Calculated properties

rev-vdW-DF2//r2SCAN+rVV10 gives the reaction MoCl5 → MoCl5* (between the inhibitors) at a full inhibitor layer of butanethiol (bound by BuSH → C4H9S* + ½ H2; 6.1 per nm²), less one molecule per cell, on bare tungsten(110) (A = 1.48 nm² per cell) (remark: not checked against measurements; the inhibitors move aside, over an unknown barrier; the reference layer relaxed to a lower form; the top may be a constrained point on the way into the layer) a transition-state energy (relative to the separated reactants) of -0.99 eV.